Simulation summary

| compound | space group | system | theory | remark | result |
|---|---|---|---|---|---|
| Sc3CoCu2 | P4/mmm | - | vdW-DF-C09 | - | density of states within about 0.2 eV of the Fermi energy 0.750 states/eV per atom; spin polarisation in the vicinity of the Fermi level -3.20 %; maximum spin magnetic moment on a single atom 0.230 μB |
| Fe-Co-Ni compound Fe₅Co₂Ni | R3m, no. 160 | (0001) in-plane biaxial strain of +2.4% | hybrid DFT (HSE06) | - | density of states within about 0.2 eV of the Fermi energy 0.232 states/eV per atom; spin polarisation in the vicinity of the Fermi level 0.33 %; maximum spin magnetic moment on a single atom 3.295 μB |
| ordered Si₀.₅Sn₀.₅ | I4̄, no. 82 | - | DFT-PBEsol | doubtful | conduction-band effective mass 0.26 m_e |
| ordered Sn₀.₇₅Ge₀.₂₅O₂ | Immm, no. 71 | (001) in-plane biaxial strain of -2.4% | MACE-MPA-0 (machine-learned potential) | - | ΔE vs. the undeformed cell 23.01 meV atom⁻¹; average of the two in-plane principal stresses (tension taken as positive) -13.72 GPa |